DFT results

r2SCAN+rVV10 run on orthorhombic Cd4TeSe3 (Pmm2), at 300 K finished: 50% thermal conductivity accumulation frequency = 24 cm-1, 90% thermal conductivity accumulation frequency = 65 cm-1
r2SCAN meta-GGA run on hollandite BaRu6O12 (P4/n), at 300 K finished: 50% thermal conductivity accumulation frequency = 57 cm-1, 90% thermal conductivity accumulation frequency = 217 cm-1
r2SCAN meta-GGA run on orthorhombic Li2SiO3 (Cmc21), at 300 K finished: 50% thermal conductivity accumulation frequency = 91 cm-1, 90% thermal conductivity accumulation frequency = 260 cm-1
r2SCAN meta-GGA run on cubic cadmium zinc sulfide CdZn3S4 (P-43m), at 600 K finished: 50% thermal conductivity accumulation frequency = 40 cm-1, 90% thermal conductivity accumulation frequency = 97 cm-1
r2SCAN+rVV10 run on monoclinic Ga2Te2S (Cc), at 600 K finished: 50% thermal conductivity accumulation frequency = 25 cm-1, 90% thermal conductivity accumulation frequency = 78 cm-1
r2SCAN meta-GGA run on orthorhombic PbBiO2Cl (Cmcm), at 300 K finished: 50% thermal conductivity accumulation frequency = 48 cm-1, 90% thermal conductivity accumulation frequency = 305 cm-1
r2SCAN meta-GGA run on tetragonal barium tin oxide Ba3Sn2O7 (I4/mmm), at 300 K finished: 50% thermal conductivity accumulation frequency = 57 cm-1, 90% thermal conductivity accumulation frequency = 265 cm-1
r2SCAN meta-GGA run on orthorhombic lanthanum chromium selenide LaCrSe3 (Pnma), at 600 K finished: 50% thermal conductivity accumulation frequency = 54 cm-1, 90% thermal conductivity accumulation frequency = 120 cm-1
r2SCAN meta-GGA run on orthorhombic Ba2P2O7 (Pnma), at 300 K finished: 50% thermal conductivity accumulation frequency = 45 cm-1, 90% thermal conductivity accumulation frequency = 117 cm-1
r2SCAN meta-GGA run on monoclinic barium strontium rhodium oxide BaSrRhO3 (C2/m), at 600 K finished: 50% thermal conductivity accumulation frequency = 57 cm-1, 90% thermal conductivity accumulation frequency = 206 cm-1
r2SCAN meta-GGA run on PbFCl-type NdSeF, at 300 K finished: 50% thermal conductivity accumulation frequency = 68 cm-1, 90% thermal conductivity accumulation frequency = 161 cm-1
r2SCAN meta-GGA run on monoclinic strontium platinum oxide Sr3Pt2O6 (C2/c), at 300 K finished: 50% thermal conductivity accumulation frequency = 58 cm-1, 90% thermal conductivity accumulation frequency = 157 cm-1